Calculated properties

the gas-phase protolysis Cu(iPr-amd) + N2H4 → Cu(NH2NH) + HiPr-amd (HiPr-amd: N,N'-diisopropylacetamidine, iPr-amd: N,N'-diisopropylacetamidinate) was studied in ωB97X-D3(BJ), where its bond length r(Cu–N) (reactant 1, reacting bond) equals 2.02 Å, its first-reactant Mayer bond order for the Cu–N bond that undergoes reaction equals 0.97, its q_Hirshfeld(Cu) in the first reactant equals 0.36 e, its length of the reacting H–N bond in the second reactant equals 1.02 Å and its Mayer bond order (MBO) of the reactive H–N bond in the second reactant equals 0.99.
Within ωB97X-D3(BJ), the gas-phase protolysis Cu(Me-amd) + N2H4 → Cu(NH2NH) + HMe-amd (HMe-amd: N,N'-dimethylacetamidine, Me-amd: N,N'-dimethylacetamidinate) is found to have a bond length r(Cu–N) (reactant 1, reacting bond) of 2.03 Å, a first-reactant Mayer bond order for the Cu–N bond that undergoes reaction of 0.94, a q_Hirshfeld(Cu) in the first reactant of 0.38 e, a length of the reacting H–N bond in the second reactant of 1.02 Å and a Mayer bond order (MBO) of the reactive H–N bond in the second reactant of 0.99.
gaseous Cu(NHMe)⁻ (doublet, anion of: (methylamido)copper) was studied in ωB97X-D3(BJ), where its Cu–N distance equals 1.903 Å.
the reactant complex of the gas-phase ligand exchange Cu(iPr-amd) + SiH2Cl2 → CuCl + SiH2ClN(C(CH3)(NCH(CH3)2))(CH(CH3)2) (singlet; iPr-amd: N,N'-diisopropylacetamidinate) was studied in ωB97X-D3(BJ), where its Cu-N internuclear distance for the bond broken in going from reactants to products equals 1.97 Å, its Cu-N MBO (bond broken on reaction) equals 1.06, its Si-Cl internuclear distance for the bond broken in going from reactants to products equals 2.04 Å, its Si-Cl MBO (bond broken on reaction) equals 1.17, its copper–chlorine distance for the bond that the reaction forms equals 3.29 Å and its Mayer bond order of the Cu–Cl bond formed in the reaction equals 0.02.